DFT results

Cu2GeMgSe2Te2 [Fmm2] was studied in HSE06, where its mixing energy relative to MgCu2GeSe4 and MgCu2GeTe4 in the I-42m structure equals 18.18 meV/atom.
Within revTPSS, MgCu2GeTe3Se [Cm] (remark: doubtful: it includes the strain energy of another functional's geometry) is found to have a mixing energy relative to MgCu2GeSe4 and MgCu2GeTe4 in the I-42m structure of 6.895 meV/atom.